* NaTlIBr (R3m): r²SCAN+rVV10 mean Bader basin volume (Na) 9.9 Å³, mean Bader basin volume (Tl) 33.5 Å³, mean Bader basin volume (I) 49.2 Å³, mean Bader basin volume (Br) 42.0 Å³
* Pb2Ir2O7 (Fd-3m): DFT (r2SCAN) mean Bader basin volume (Pb) 16.4 Å³, mean Bader basin volume (Ir) 12.4 Å³, mean Bader basin volume (O) 11.1 Å³
* monoclinic SrPbGeS4 (No. 11): r²SCAN+rVV10 mean Bader basin volume (Sr) 18.8 Å³, mean Bader basin volume (Pb) 24.3 Å³, mean Bader basin volume (Ge) 12.1 Å³, mean Bader basin volume (S) 29.3 Å³
* La8CoPdPt2 (P2/m): DFT (r2SCAN) mean Bader basin volume (La) 29.8 Å³, mean Bader basin volume (Co) 29.6 Å³, mean Bader basin volume (Pd) 38.9 Å³, mean Bader basin volume (Pt) 39.7 Å³